DFT results

Compound; Symmetry; System; Method; Binding energy relative to the valence band maximum [eV]
calcium pyrovanadate (Ca2V2O7); P-1; Ca 2p3/2 XPS peak; HSE06; 342.66